Computed values

InAl₃P₂SbAs [Amm2, no. 38] by DFT-PBEsol -> average volume per atom 24.2 A^3/atom